Simulation summary

Na2Ni2B2O7 (space group Cc) by PBE+U => formation energy -1.90 eV/atom
A15 Zr3Sn (space group Pm-3n) by DFT-r2SCAN (remark: doubtful: it includes the strain energy of another functional's geometry) => formation energy -0.40 eV/atom
Al6HfNb (space group C2/m, No. 12) by DFT (LDA) (remark: doubtful: it includes the strain energy of another functional's geometry) => formation energy -0.43 eV/atom
Cu4NH (space group P-43m) by SevenNet-l3i5 (machine-learned potential) => formation energy 0.42 eV/atom